First-principles data

- LiHfPtIn [F-43m]: DD-RSH-CAM calculated energy band gap 1.16 eV
- AlTa2B [P63/mmc]: DFT-PBEsol average DOS within approximately ±0.2 eV of the Fermi level 0.243 states/eV per atom, isotropic shear modulus μ (Hill approximation) 124.8 GPa, VRH Young's modulus 304.4 GPa, C11 337.9 GPa, C12 96.81 GPa, C13 116.9 GPa